Calculated properties

| crystal | space group | system | method | remark | shortest center-to-vertex distance in the Ge coordination polyhedron [Å] | longest Ge–X distance (X = first-shell neighbor) [Å] |
|---|---|---|---|---|---|---|
| GeSi₂O₆ | C222 | at 4 GPa | DFT-PBE | doubtful | 1.733 | 1.733 |